We ran scalar-relativistic CCSD(T) on a two-atom system of uncharged Y and Tl in free space (ΔE = E_pair − ΣE_atom, lowest electronic state identified) (remark: not checked against measurements; lacks spin-orbit coupling, which matters here) and found that its interaction potential at an internuclear distance of 1.8 Å is 13.05 eV, its interaction potential at an internuclear distance of 2 Å is 6.002 eV, its interaction potential at an internuclear distance of 2.4 Å is 0.287 eV and its interaction potential at an internuclear distance of 2.6 Å is -0.652 eV.